At the r2SCAN+rVV10 level, Ba2SnS4 (Pna21) shows a B/G ratio of 2.35, a longitudinal sound velocity of 3.68 km s⁻¹, a speed of sound (transverse waves) of 1.92 km s⁻¹, a Debye sound velocity v_D of 2.15 km s⁻¹, a θ_D of 206 K and a glass limit of κ_lat of 0.44 W/(m K).

At the HSE06 level, K2MgZnF6 (P4/mmm) shows a calculated direct band gap of 8.21 eV and a calculated E_g^SOC of 7.64 eV.

According to r2SCAN + spin-orbit coupling, Mn2PdPt5 (Pbam) has a magnetocrystalline anisotropy constant of 0.77 MJ/m³, a magnetocrystalline anisotropy energy of 0.29 meV per magnetic atom, a magnetocrystalline anisotropy field μ₀H_A of 2.1 T, a magnetic hardness parameter κ of 1.08, a theoretical limit of the magnetic energy product (BH)_max of 165 kJ/m³ and a μ₀M_spin of 0.91 T.

At the r²SCAN level, PtCuAgAu (P4mm) shows an ε_2 at 0.5 eV excluding the intraband (Drude) term of 31, an ε_2 at 0.75 eV excluding the intraband (Drude) term of 48, an ε_2 at 1 eV excluding the intraband (Drude) term of 32, an ε_2 at 1.25 eV excluding the intraband (Drude) term of 25, an ε_2 at 1.5 eV excluding the intraband (Drude) term of 19 and an ε_2 at 2 eV excluding the intraband (Drude) term of 16.

At the r2SCAN+rVV10 level, C6H9N2O5P (Cc) shows a principal component of the electric field gradient at the phosphorus site of -3.07 ×10²¹ V/m² and a P quadrupolar asymmetry parameter η_Q of 0.86.

According to r²SCAN, Ag2PdAlF6 (P-1) has a mean Bader charge on silver atoms of 0.74 e, a mean Bader charge on palladium atoms of 0.80 e, a mean Bader charge on aluminum atoms of 2.64 e and a mean Bader charge on fluorine atoms of -0.82 e.

According to r2SCAN+rVV10, Ba2Ag2Se3 (C2/m) has a mean Bader charge on silver atoms of 0.23 e, a mean Bader charge on barium atoms of 1.41 e and a mean Bader charge on selenium atoms of -1.10 e.

At the r2SCAN+rVV10 level, BaPdScTe3 (P21/m) shows an ω_p of 1.61 eV, an rms band velocity at the Fermi level of 3.15 ×10⁵ m/s, a ρ_0 × λ of 61.3 ×10⁻¹⁶ Ω m², a minimum unscreened plasma frequency of 0.81 eV, a highest plasma frequency ω_p in any direction of 2.43 eV and a product of resistivity and electron mean free path along the most favourable axis of 28.2 ×10⁻¹⁶ Ω m².

At the r²SCAN level, CaMg3Rh (P21/m) shows a worst-axis ρ_0λ of 20.4 ×10⁻¹⁶ Ω m².

At the r²SCAN level, La3Si2O8Cl (C2/c) shows a La 5d electron count per atom (filled states) of 1.1, a barycentre of the filled part of the La 5d band referenced to the valence band edge E_v of -2.32 eV, a La 4f electron count per atom (filled states) of 0.2, a barycentre of the filled part of the La 4f band referenced to the valence band edge E_v of -1.41 eV, a Si 3p electron count per atom (filled states) of 0.8 and a barycentre of the filled part of the Si 3p band referenced to the valence band edge E_v of -3.43 eV.

According to r²SCAN, Ca2MgPt7P3 (I-4m2) has a ΔH_f of -1.03 eV atom⁻¹.

At the r²SCAN level, LaY2ScO (P4/mmm) shows a real part of the relative permittivity at 633 nm of -5.2 and an absorptive part ε_2 of the complex permittivity for 633 nm light of 16.

At the HSE06 level, KTa(PO4)2 (P-3) shows a calculated direct band gap of 5.44 eV, a calculated E_g^SOC of 5.28 eV and a calculated smallest direct gap including spin–orbit coupling (SOC) of 5.31 eV.

At the r²SCAN level, ScNb5 (Cmmm) shows a worst-axis ρ_0λ of 12.3 ×10⁻¹⁶ Ω m².

According to r²SCAN, Ca3Ni2As3 (Cmcm) has a mean Ca Bader volume of 13.9 Å³, a mean Ni Bader volume of 16.5 Å³ and a mean As Bader volume of 27.5 Å³.

According to r²SCAN, ScPt2Sn (Cmcm) has a second-order elastic constant C44 of 73.4 GPa, a second-order elastic constant C55 of 49.5 GPa and a second-order elastic constant C66 of 51.6 GPa.

At the r2SCAN+U level, YCrO3 (C2/c) shows a calculated direct band gap of 3.03 eV.

At the r2SCAN+rVV10 level, AcAlI (P-3m1) shows a magnetization M of 0.08 μB per atom.

At the r²SCAN level, shandite Rh3Sn2S2 shows a Curie temp. of 44 K, a T_MFA of 52 K, a T_CW of 52 K and an energy width of the spin-wave spectrum of 225 meV.

According to r2SCAN+rVV10, AsTe (P-1) has a second-order elastic constant C11 of 43.0 GPa, a second-order elastic constant C12 of 18.7 GPa, a second-order elastic constant C13 of 15.9 GPa, a second-order elastic constant C22 of 24.0 GPa, a second-order elastic constant C23 of 3.7 GPa and a second-order elastic constant C33 of 43.5 GPa.

According to r²SCAN, CaAu8Bi3 (R3m) has a CIELAB lightness L* of 81, an a* of 1, a CIELAB b* of 1 and a chroma (C*_ab) of 2.

At the HSE06 level, C13H10F3NO2 (P-1) shows a calculated band gap E_g of 2.36 eV.

According to HSE06, Ge5Te4Se (C2/m) has a calculated band gap E_g of 0.41 eV.

According to r²SCAN, Sc2HfSi2 (P4/mbm) has an ω_p of 3.06 eV, an rms band velocity at the Fermi level of 2.78 ×10⁵ m/s, a ρ_0 × λ of 16.0 ×10⁻¹⁶ Ω m², a minimum unscreened plasma frequency of 2.97 eV, a highest plasma frequency ω_p in any direction of 3.10 eV and a product of resistivity and electron mean free path along the most favourable axis of 16.0 ×10⁻¹⁶ Ω m².